{"compound": "γ-GeSe", "space_group": "P63mc", "method": "r2SCAN+rVV10", "formation enthalpy [eV/atom]": -0.2, "experiment": "GeSe (Pnma): formation enthalpy = -50.3 kJ/mol (298.15 K, fluorine combustion calorimetry)"}
{"compound": "Na4Br3F", "space_group": "Pm-3m, #221", "method": "DFT (r2SCAN)", "formation enthalpy [eV/atom]": -2.0}